Simulation summary

Compound & Symmetry & Functional & Remark & Heat of formation [eV per atom] \\
\hline
NiSnSb$_2$ & P3m1 & DFT (PBEsol) & - & 0.12 \\
BaFe$_2$Si$_2$ & I4/mmm & PET-OMat-S (machine-learned potential) & - & -0.30 \\
Ru4Co4Au & I4/mmm & DFT (PBEsol) & - & 0.22 \\
Cu3Ru3NbIr & P3m1 & DFT (PBEsol) & - & 0.02 \\
AgZnInTe$_3$ & Cm & r2SCAN meta-GGA & - & -0.42 \\
ordered Cu$_2$Si$_{0.5}$Ge$_{0.5}$Se$_3$ & Cm & r2SCAN meta-GGA & - & -0.32 \\
MgScCu2 & P63/mmc & PET-OMat-S (machine-learned potential) & - & -0.20 \\
InGaTe2 & P-3m1 & rVV10 & - & -0.29 \\
ordered Sn$_{0.25}$Ge$_{0.75}$Se$_2$ & C2 & TM & doubtful: it includes the strain energy of another functional's geometry & -0.29 \\
ordered Hf$_{0.25}$Zr$_{0.75}$TiMnRu & P$\bar{4}$3m & r2SCAN meta-GGA & doubtful & -0.36 \\
CrMoPt$_6$ & P$\bar{6}$m2 & optB88-vdW & doubtful: it includes the strain energy of another functional's geometry & -0.21 \\
SrBe$_2$PAs & I4mm & SevenNet-l3i5 (machine-learned potential) & - & -0.68 \\
ordered Cd$_{0.2}$Zn$_{0.8}$Te & Cm & vdW-DF-cx & doubtful: it includes the strain energy of another functional's geometry & -0.28 \\
Cs2RbTaS2Se2 & Fmm2, #42 & r2SCAN meta-GGA & - & -1.42 \\
CaYAgAl & F$\bar{4}$3m & PET-OMat-S (machine-learned potential) & - & -0.32 \\
TaAu$_5$ & P4/mmm & HSE06 hybrid DFT & doubtful: it includes the strain energy of another functional's geometry & -0.03 \\